Computed values

Formula; Space group; Case; Theory; Mean U by linear response in r2SCAN [eV]; Mean V to the ligands by linear response in r2SCAN [eV]
triplite-type Co2PO4F; C2/c; element: Co; r2SCAN+U+V; 6.99; 1.05